Simulation summary

La4AgGeN (Cmcm, orthorhombic) by r2SCAN meta-GGA -> bulk modulus K 63 GPa
BaSrSn2 (Amm2, orthorhombic) by r2SCAN meta-GGA -> bulk modulus K 33 GPa
Ca3Au8Sn (R3m) by r2SCAN meta-GGA -> bulk modulus K 91 GPa
Cs2Rb2IrO4 (C2/m) by r2SCAN meta-GGA -> bulk modulus K 28 GPa
Ti5TaN6 (C2/m, monoclinic) by r2SCAN meta-GGA -> bulk modulus K 303 GPa
SrNiC (P4/nmm, tetragonal) by r2SCAN+rVV10 -> bulk modulus K 62 GPa
MgNiIrGa (F-43m, cubic) by r2SCAN meta-GGA -> bulk modulus K 168 GPa
Li4WO5 (P-1, triclinic) by r2SCAN meta-GGA -> bulk modulus K 94 GPa